[r2SCAN+rVV10] a-SiO_x with x = 1.75 (simulation cell: Si₄₀O₇₀), one He atom (remark: not checked against measurements; the glass is a bond-switching model; in some cells a structure isn't fully relaxed): dissolution energy at the most favourable site (referenced to the free gas, negative for binding, 5-cell median) = -0.04 eV, ZPE-corrected solution energy at the most stable site (relative to the free gas, negative if bound, median of 5 cells) = -0.03 eV